Hf in dilute solid solution in A15 Nb3Ge [Pm-3n] was studied in DFT-r2SCAN, where its E_sol(Hf_Nb) equals 0.25 eV, its ΔH_sol(Hf on Nb site) at saturation equals 0.80 eV and its ΔV per Hf-for-Nb substitution equals 3.5 Å3.